When Ni2SrGe (P63/mmc) is calculated with r2SCAN (remark: not checked against measurements), the squared Drude plasma frequency (ħω_p)² along a is 42.0 eV² and the squared Drude plasma frequency (ħω_p)² along c is 2.68 eV².
When niobium(II) sulfide (P-6m2) is calculated with r2SCAN+SOC (remark: not checked against measurements), the squared Drude plasma frequency (ħω_p)² along a is 30.1 eV² and the squared Drude plasma frequency (ħω_p)² along c is 50.7 eV².
We ran r2SCAN on InCu4Mg (F-43m) (remark: not checked against measurements) and found that its squared Drude plasma energy is 47.4 eV².
We ran RPBE on RhTi2 (I4/mmm) (remark: not checked against measurements) and found that its squared Drude plasma frequency (ħω_p)² along a is 16.4 eV² and its squared Drude plasma frequency (ħω_p)² along c is 9.68 eV².
When CrB-type NbB (Cmcm) is calculated with r2SCAN+SOC (remark: not checked against measurements), the squared Drude plasma frequency (ħω_p)² along a is 17.2 eV², the squared Drude plasma frequency (ħω_p)² along b is 25.9 eV² and the squared Drude plasma frequency (ħω_p)² along c is 26.8 eV².
We ran RPBE on B20 rhodium monosilicide (remark: not checked against measurements) and found that its squared Drude plasma energy is 1.93 eV².
When half-Heusler SnAuMg is calculated with PBEsol (remark: not checked against measurements), the squared Drude plasma energy is 44.0 eV².
When Al2IrLi (Fm-3m) is calculated with r2SCAN (remark: not checked against measurements), the squared Drude plasma energy is 52.6 eV².
We ran RPBE on Pd2MgCa2 (Immm) (remark: not checked against measurements) and found that its squared Drude plasma frequency (ħω_p)² along a is 27.3 eV², its squared Drude plasma frequency (ħω_p)² along b is 25.3 eV² and its squared Drude plasma frequency (ħω_p)² along c is 19.6 eV².
We ran r2SCAN+SOC on iridium dioxide (P42/mnm) (remark: not checked against measurements) and found that its squared Drude plasma frequency (ħω_p)² along a is 12.5 eV² and its squared Drude plasma frequency (ħω_p)² along c is 7.40 eV².
When θ-tantalum mononitride is calculated with r2SCAN (remark: not checked against measurements), the squared Drude plasma frequency (ħω_p)² along a is 0.980 eV² and the squared Drude plasma frequency (ħω_p)² along c is 0.603 eV².
We ran r2SCAN on Ag5Sr (P6/mmm) (remark: not checked against measurements) and found that its squared Drude plasma frequency (ħω_p)² along a is 30.2 eV² and its squared Drude plasma frequency (ħω_p)² along c is 67.6 eV².
We ran PBEsol on AlScCu2 (Fm-3m) (remark: not checked against measurements) and found that its squared Drude plasma energy is 25.9 eV².
We ran PBEsol on L12 Zn3Nb (remark: not checked against measurements) and found that its squared Drude plasma energy is 21.1 eV².
When Ag3Pt (Pm-3m) is calculated with RPBE (remark: not checked against measurements), the squared Drude plasma energy is 43.8 eV².
When alpha′-InAg3 (Pm-3m) is calculated with r2SCAN (remark: not checked against measurements), the squared Drude plasma energy is 73.8 eV².